Simulation summary

Q: What does r2SCAN give for Ti4Ni in I4/m?
A: The cell volume per atom is 15.5 Å3/atom.